Calculations on KYCrO4 (potassium yttrium chromium oxide) (space group Pbcm) with PBE+U yield a maximum spin magnetic moment on a single atom of 2.070 μ_B.